Simulation summary

## Sc2Y2AlN5 in R3m
DFT-PBEsol results
volumetric mass density: 5.115 g/cm3
average distance from each atom to its closest neighbor: 2.260 Å
a-axis length: 3.231 Å
lattice parameter c: 39.28 Å
average nearest-neighbor distance at the 6-coordinate Y site: 2.357 Å

## TaNb4P5 in P-6m2, #187
DFT-PBEsol results
volumetric mass density: 7.551 g/cm3
average distance from each atom to its closest neighbor: 2.522 Å
a-axis length: 3.289 Å
lattice parameter c: 16.60 Å
average nearest-neighbor distance at the 6-coordinate P site: 2.523 Å

## AlGa4 in P4/nbm, #125
DFT-PBEsol results
volumetric mass density: 5.559 g/cm3
a-axis length: 5.598 Å
lattice parameter c: 5.832 Å
average nearest-neighbor distance at the 8-coordinate Al site: 2.687 Å

## ReO3-type WO3, uniaxial strain ε = -2% along [110]
DFT-PBE results
volumetric mass density: 6.913 g/cm3
average distance from each atom to its closest neighbor: 1.909 Å
minimum first-shell distance around O: 1.907 Å
longest O bond length in the first coordination shell: 1.915 Å
average transverse strain: 0.678 %
experiment: unstrained WO3 (P21/c): density = 7.16 g/cm³ (specific gravity)